{"compound": "h-BN", "space_group": "#194", "system": "Al–B complex (Al_B–B_N), at the measured lattice, charge +3, spin 1/2, about Cs symmetry, nucleus: B with 3 N at 1.43 to 1.55 Å, 2.47 Å from the atom with the most spin", "method": "HSE06", "remark": "in a test radical the isotropic part was over 25% off the all-electron value", "isotropic component of the boron-11 hyperfine interaction [MHz]": 12.9, "¹¹B anisotropic hyperfine constant b (A∥ = a + 2b) [MHz]": -1.00}